At the r2SCAN+rVV10 level, K2CuScBr6 (space group P21/c) (no spin) shows a formation energy of -1.63 eV per atom. According to r2SCAN+rVV10, HSeY (space group P6̄m2, No. 187) has a formation energy of -1.69 eV per atom. At the r2SCAN+rVV10 level, O₆UV₂ (space group P3̄1m, No. 162) shows a formation energy of -3.05 eV per atom. At the r²SCAN level, LaAgAl2 (space group Cmcm) shows a formation energy of -0.42 eV per atom. At the r²SCAN level, CaO₇Rb (space group Pm, No. 6) shows a formation energy of -0.96 eV per atom. At the GGA-PBE level, NbCoSn (space group F-43m) shows a formation energy of -0.32 eV per atom. According to r²SCAN, H₁₀Na₂Ta₃W₆ (space group I4/mmm, No. 139) has a formation energy of -0.04 eV per atom. At the r2SCAN+rVV10 level, Na2CaSnSe4 (space group P2/m) shows a formation energy of -1.25 eV per atom. According to r2SCANh, Ba₂CuO₆Os (space group I4/mmm, No. 139) has a formation energy of -1.94 eV per atom. According to GGA-PBE, Ba₂Bi₃ (space group Pmmm, No. 47) has a formation energy of -0.72 eV per atom. At the r²SCAN level, Ag₂CsH₄Rb (space group I4̄, No. 82) shows a formation energy of -0.12 eV per atom. According to r2SCAN+rVV10, SrCa2P2 (space group P-3m1) has a formation energy of -1.35 eV per atom.